DFT-r2SCAN gives the SrTa/a-HfO2 interface (remark: a learned potential made the glass) a workfunction of the detached gate metal of 2.66 eV and an unrelaxed work of separation of 2.54 J m-2.

DFT-r2SCAN gives the Hf3Pt/a-Al2O3 interface (remark: a learned potential made the glass) a workfunction of the detached gate metal of 3.52 eV and an unrelaxed work of separation of 3.45 J m-2.

DFT-r2SCAN predicts that the GaSi/a-ZrO2 interface (remark: a learned potential made the glass) has a workfunction of the detached gate metal of 4.39 eV and an unrelaxed work of separation of 1.52 J m-2.

DFT-r2SCAN predicts that the IrTl/a-HfSiO4 interface (remark: a learned potential made the glass) has a workfunction of the detached gate metal of 3.49 eV and an unrelaxed work of separation of 0.337 J m-2.

DFT-r2SCAN predicts that the Ta3Si/a-ZrO2 interface (remark: a learned potential made the glass) has a workfunction of the detached gate metal of 3.85 eV and an unrelaxed work of separation of 2.93 J m-2.

DFT-r2SCAN predicts that the Au3Hf/a-HfO2 interface (remark: a learned potential made the glass) has a workfunction of the detached gate metal of 4.04 eV and an unrelaxed work of separation of 2.44 J m-2.

DFT-r2SCAN predicts that the Tc3Ir/a-HfO2 interface (remark: a learned potential made the glass) has a workfunction of the detached gate metal of 4.30 eV and an unrelaxed work of separation of 2.48 J m-2.

DFT-r2SCAN gives the Bi3Ir/a-HfSiO4 interface (remark: a learned potential made the glass) a workfunction of the detached gate metal of 3.96 eV and an unrelaxed work of separation of 0.129 J m-2.